First-principles data

HfNb2O6 in C222 / DFT-PBE / volume 23.9 Å³/atom
BiGe2InTe5 in P3m1 / DFT (LDA) / volume 28.0 Å³/atom